tetragonal Ti5In2Sn (I4/mmm, No. 139) / MS2 / density of states within about 0.2 eV of the Fermi level: 0.996 states/eV per atom
CaMn2C2 (Fddd), spins alternating (010) planes / DFT (LDA) / density of states within about 0.2 eV of the Fermi level: 1.119 states/eV per atom / largest spin moment on one atom: 0.001 μB